DFT results

According to r2SCAN+U, AuHfTiO5 (Pbcn) has a density of 8.24 g/cm^3 and an energy relative to competing phases of 44 meV per atom.
According to r2SCAN+rVV10, HfZnP (P3m1) has a density of 8.76 g/cm^3, an atomisation energy per atom of 4.82 eV/atom and a D(EF) of 0.338 per eV per atom.
At the r²SCAN level, NiAl3Ge3 (P-3m1) shows a density of 4.45 g/cm^3, an energy relative to competing phases of 45 meV per atom, an atomisation energy per atom of 4.06 eV/atom and a D(EF) of 0.16 per eV per atom.
According to r²SCAN, YMnNi2As2 (P-3m1) has a density of 7.25 g/cm^3, an atomisation energy per atom of 4.52 eV/atom and a D(EF) of 0.473 per eV per atom.
At the r²SCAN level, Ga2ZrO5 (C2/c) shows a density of 5.85 g/cm^3, an energy relative to competing phases of 127 meV per atom and an atomisation energy per atom of 5.78 eV/atom.
According to r²SCAN, iron(II) orthosilicate (Fe2SiO4) (R3m) has a density of 4.93 g/cm^3, an energy relative to competing phases of 77 meV per atom and an atomisation energy per atom of 5.66 eV/atom. When Fe2SiO4 (fayalite (olivine), Pnma) is measured, the density is 4.39 g/cm³.
At the revTPSS level, FeO2 (P42/mnm) shows a density of 5.50 g/cm^3.
At the PBEsol level, Co2Ni6Cu2H5 (P-3m1) shows a density of 8.61 g/cm^3, an energy relative to competing phases of 43 meV per atom and a D(EF) of 0.62 per eV per atom.